| crystal | symmetry | case | functional | directionally averaged lattice thermal conductivity κL at 300 K [W/m·K] | lattice contribution to the thermal conductivity normal to the c axis at 300 K [W/m·K] | lattice thermal conductivity parallel to c (300 K) [W/m·K] | average lattice thermal conductivity of the isotopically pure crystal at 300 K [W/m·K] |
|---|---|---|---|---|---|---|---|
| ZnGa2GeN4 | I-42m, #121 | +1.5% (001) biaxial strain | r2SCAN meta-GGA | 75.23 | 74.57 | 76.54 | 82.44 |